* Ta2N (space group P-3m1), freestanding 1.78-nm-thick (10-10)-oriented thin film, atomic layers: 20, termination: Ta on both faces, as-cut spacing to next Ta layer: 0.89 Å, temperature: 300 K, transport direction: [1-210], projection: atomic spheres: r2SCAN (remark: magnetic here, unlike the bulk, perhaps spuriously; functionals differ widely on its moments) layer-resolved ballistic conductance fraction (layer 7 from the top, Ta plane) 5.7 %, layer-resolved ballistic conductance fraction (layer 8 from the top, Ta plane) 6.5 %, layer-resolved ballistic conductance fraction (layer 9 from the top, N plane) 1.0 %, layer-resolved ballistic conductance fraction (layer 10 from the top, Ta plane) 6.5 %
* cubic BN (F-43m) with Ge on 1.56% of the B sites (1.3×10²¹ cm⁻³), periodic array of neutral dopants, at the undoped r2SCAN lattice, no spin-orbit coupling: r2SCAN (remark: the same calculation in HSE06 missed its lab check) calculated ΔE_g on doping (host-like band edges) -0.095 eV
* SiCl adsorbed on Ni-terminated δ-Ni2Si(100) (axes b < a < c) precovered with 3.8 SiCl per nm², 1.05 nm² cell: rev-vdW-DF2 (remark: this method missed its lab check on clean surfaces) E_form (ref. SiH4(g), HCl(g), H2(g)) -1.97 eV, ΔΔE_ads vs. clean surface (positive = weaker binding) -0.22 eV
* surface reaction HCHO_ads → HCO_ads + H_ads on Ir(111) with 2.9 × 10¹⁴ cm⁻² of preadsorbed CH2CHCH2, simulation cell of 1.03 nm² in the surface plane: harmonic transition-state theory on r2SCAN+rVV10//rev-vdW-DF2 (remark: the same calculation in rev-vdW-DF2 missed its lab check on clean surfaces' barriers; any barrier to entering the layer is left out; the saddle is mainly another motion than the bond's breaking) log₁₀ of the reaction probability per gas-surface collision at 300 °C, without blocking by the layer 0.0
* wurtzite AlN (space group P6_3mc), defect pair of C substituting for N and Ti substituting for Al, charge +1, spin 1/2, about C3v symmetry, nucleus: Ti with 3 N at 1.92 Å and 1 C at 1.97 Å, part of the defect, 1.97 Å from the atom with the most spin: HSE06 (remark: not checked against measurements) e²qQ/h of ⁴⁷Ti 37.2 MHz, η 0.00
* MFM capacitor at V = 0 (film: Pca21 ZrO2 (111), both electrodes: Ru (0001)), 6 cation planes thick, hcp Ru strained to fit the film, abrupt single-domain model, polarization counted from cubic fluorite, with 1/2 O removed for each outermost cation at its top interface, polarized away from the top interface, at the interface that the polarization points toward: r2SCAN+rVV10 (remark: not checked against measurements) d_int (last cation plane of the film to first plane of the electrode) 2.78 Å, out-of-plane buckling of the electrode's atomic layer adjacent to the film 0.15 Å, area-normalized Bader charge of the adjacent half-electrode -0.83 e/nm², average Bader charge of the film's outermost O atoms -1.27 e, furthest extent of the film's oxygen beyond its last cation layer towards the electrode 0.78 Å
* reactant complex of the gas-phase abstraction ScCp2Cl + SiCl3 → ScCp2 + SiCl4, spin doublet: PW6B95-D3(BJ)//ωB97X-D3(BJ) (remark: not checked against measurements) ΔH(298 K) relative to separated reactants -64.5 kJ mol⁻¹
* 4H-SiC, defect pair of Ti substituting for Si and an interstitial O atom, most stable configuration of each charge state: r2SCAN (remark: not checked against measurements) relaxation volume of the defect with charge +1, electron chemical potential at the VBM 14.5 Å^3, relaxation volume for q = +1, E_F at the CBM 14.8 Å^3, dE_f/dε_∥ ((001) biaxial strain, tension positive, charge state +1, E_F = E_VBM) -570 meV/%, strain derivative of the defect formation energy for uniaxial stress along [100] (tensile strain positive), charge state +1, E_F at the VBM, minimum over defect orientations -281 meV/%, max ∂E_form/∂ε for [100] uniaxial stress, tension positive, maximum taken over orientations, charge state q = +1, ε_F = VBM -123 meV/%
* α-cristobalite SiO2(101) with 4.9 single silanols per nm², C atom (bonded to H, 2 C and Sr; one of 10 alike) of intact adsorbed SrCp2, coverage 0.61 per nm²: HSE06 ΔSCF on r2SCAN+rVV10 geometries (remark: its lab check passed, but had no case like this) BE(C 1s) relative to E_vac of the surface prior to adsorption (single-line experimental calibration) 288.37 eV
* amorphous In-Zn-O with In:Zn = 1:3, Zn atom (bonded to 4 O; 3.31 Å from the defect) at an O vacancy with one H 3.4 Å away (charge -1; as H on metal; the missing O was bonded to 3 In and 1 Zn; the metals nearest to the vacant site are In at 1.7 Å, Zn at 2.0 Å, Zn at 2.2 Å, Zn at 2.7 Å and Zn at 3.0 Å): r2SCAN (remark: such values missed their lab check; a learned potential made the glass; it may ionize in a larger cell; metals trap two of the electrons, and in HSE06 such forms are almost never as stable as charge +1) nuclear quadrupole coupling constant C_Q of ⁶⁷Zn 15.9 MHz, quadrupole asymmetry parameter η 0.77
* monoclinic ZrO2, defect pair of C substituting for O and an interstitial H atom, charge +3, on the O site with 3 Zr at 2.05 to 2.16 Å, atom: Zr with 6 O at 2.09 to 2.17 Å and 1 C at 2.24 Å, 2.2 Å from the defect: PBEsol ΔSCF on r2SCAN geometries (remark: such values missed their lab check, which had only other elements) Zr 3d BE shift vs. pristine crystal -0.08 eV
* B in place of Si at the MoSi2(110) (tetragonal) / TaN(0001) (WC-type, N-terminated) coincidence interface, Γ = 1/0.71 atoms/nm², 4:9 interface supercell, twisted by 0.1°, TaN lattice strained 2.8% and 2.5%: r2SCAN (remark: this method missed its lab check; an idealized interface, with no sites tried inside the TaN; the host has moments that may be an artifact; the fracture surfaces are metastable) effect of solute on work of separation, per solute atom, Rice-Wang (positive = cohesion-enhancing, negative = embrittling), TaN-side fracture surface carrying the solute -0.26 eV, solute effect on work of separation, ΔW_sep per unit area, solute on the TaN cleavage surface -0.06 J/m2
* clean Ge(100)-p(2×2) buckled-dimer surface after addition of 0.8 O atoms per nm², recoil ejection of O from the surface, outward normal impulse on an outermost oxygen atom bound to the surface via 2 germanium neighbors, recoil energy 7.036 eV, one trajectory in a 1.28 nm² simulation cell at 0 K: r2SCAN molecular dynamics F_restoring on O at t = 5.98 fs 3.35 eV/Å, F_restoring on O at t = 12.84 fs 4.35 eV/Å, F_restoring on O at t = 20.2 fs 3.27 eV/Å, F_restoring on O at t = 32.3 fs 1.00 eV/Å, F_restoring on O at t = 47.17 fs 0.59 eV/Å, F_restoring on O at t = 64.37 fs 0.35 eV/Å
* Si_Ga near the interface of the Si3N4-capped polar faces of Al0.25Ga0.75N, cation-polar (0001) Al0.25Ga0.75N/Si3N4 interface #1, site 3.2 Å into Al0.25Ga0.75N: HSE06 (remark: one site in one model; shallow levels aren't counted) stable defect charge at E_F − E_V = 0, with E_V that of Al0.25Ga0.75N 1 e, equilibrium charge state with E_F at the conduction band edge of Al0.25Ga0.75N 0.00 e
* HfSiO4 (space group I4_1/amd), defect pair of La substituting for Hf and La substituting for Hf, Q = 0, S = 1, ~C1: r2SCAN on HSE06 geometries (remark: the defect's images may have set the spin's place) total spin-up minus spin-down population of the Hf atoms -0.03 electrons, total spin-up minus spin-down population of the La atoms 0.03 electrons, total spin-up minus spin-down population of the O atoms 2.03 electrons, total spin-up minus spin-down population of the Si atoms -0.03 electrons
* single Li atom on freestanding 1H-WS2 monolayer with an S divacancy formed by removing the top and bottom S atoms of one column, at its final position after adsorption: r2SCAN+rVV10 shortest Li-S distance 2.62 Å
* strontium-doped HfO2 in the polar Pca2_1 phase, Sr on 6.25% of cation sites with compensating V_O on 3.12% of O sites, epitaxially strained to the (111) plane of the polar phase at -2% biaxial strain, in its own lowest-energy orientation, single Hf30Sr2O62 SQS: r2SCAN+rVV10 (remark: not checked against measurements) min(a_pc, b_pc, c_pc) 4.992 Å, intermediate pseudo-cubic cell parameter 5.071 Å, longest pseudocubic lattice parameter 5.220 Å
* anatase TiO2, Mg substituting for Ti, overall spin moment 1 μB when the defect charge is +1, 0 μB when it is 0: DD-r2SCAN (remark: the same atoms are lower as another defect; from an extrapolated curve; such barriers missed their lab check, and real ones can be far lower) Marcus barrier for electron capture in charge state +1 0.40 eV
* O vacancy holding one H in amorphous In-Hf oxide (In:Hf = 5:1), averaged over sites: HSE06 (relaxed in HSE06) (remark: a learned potential made the glass; not checked against measurements) vacancy-filling energy per H relative to H2 gas, with charge 0 empty and +1 filled and the Fermi energy at the conduction-band minimum (negative if favorable) -0.21 eV
* θ-Al2O3 (space group C2/m), defect pair of Ga substituting for Al and N substituting for O, charge 0, spin 1/2, on the Al site with 4 O at a mean 1.77 Å and the O site with 3 Al at a mean 1.79 Å, about C1 symmetry, nucleus: O with 3 Al at 1.76 to 1.88 Å, 2.9 Å from the atom with the most spin: PBEsol on HSE06 geometries Fermi contact hyperfine coupling a_iso of ¹⁷O -2.38 MHz, electron–nuclear dipolar coupling constant T for ¹⁷O (A∥ = A_iso + 2T) -4.82 MHz, electric quadrupole interaction constant eQV_zz/h of O-17 3.36 MHz, integrated spin magnetization in the atom's Voronoi volume 0.029 electrons
* Ca/Hf co-substituted wurtzite AlN with cation-site fractions of 8.33% Ca and 8.33% Hf, (0001) layer, -3% biaxial strain, one quasi-random Al40Ca4Hf4N48 structure, lowest polarization-inversion path found with no constraint on the path, 48 formula units: r2SCAN (remark: not checked against measurements) energy barrier to polarisation reversal, ΔE_b 86.1 meV per formula unit
* pristine Ru(0001), C atom (bonded to 2 H and 2 C; one of 2 alike) of intact adsorbed BuPO3H2, at a coverage of 0.63/nm²: r2SCAN ΔSCF on r2SCAN+rVV10 geometries (remark: its lab check passed, but had no case like this) C 1s core-level binding energy (CLBE, Fermi-level reference, aligned to one measured peak) 284.50 eV
* TaN (space group P-6m2), Ge on Ta's site: r2SCAN Ge Bader charge 0.56 e, magnetic moment on the Ge atom 0 Bohr magnetons, Ω_rel 1.1 Å^3, minimum Ge-N distance 2.35 Å, minimum Ge-Ta distance 2.89 Å
* pristine Cu(111), O atom (bonded to C and Si; one of 2 alike) of intact adsorbed SiPh(OMe)3, at a coverage of 0.67/nm²: r2SCAN ΔSCF on r2SCAN+rVV10 geometries (remark: not checked against measurements) initial-state part of the O 1s shift (relative to O bonded to C and Si in gaseous SiPh(OMe)3, after adding the adsorbate-free surface's work function) 1.77 eV